DFT results

[r2SCAN meta-GGA] barium titanium oxide Ba₂Ti₃O₈ [P4bm], (2 0 1) surface: specific surface energy = 0.63 J m⁻²
[r2SCAN meta-GGA] YHf3N4 [P63/mmc]: heat of formation = -1.91 eV per atom